DFT results

Crystal & Symmetry & Case & Theory & Remark & Result \\
\hline
D022 TaAl3 & I4/mmm & +2% biaxial strain in the (001) plane & EAM (force field) & - & strain energy 3.703 meV per atom; average in-plane normal stress (+ tensile, − compressive) 1.529 GPa \\
VPd7 & I4/mmm & +1% uniaxial strain along [110] & HISS & - & computed Eg 0.00 eV \\
NaAg3ZrSe4 & No. 215 & biaxially strained by -2% in the (111) plane & DFT-PBEsol & without LO-TO splitting & maximum zone-center phonon frequency (no LO-TO splitting) 279 cm-1 \\
Y2Ir2Cu & No. 71 & -4.5% [010] uniaxial strain & DFT (r2SCAN) & without LO-TO splitting & maximum zone-center phonon frequency (no LO-TO splitting) 212 cm-1 \\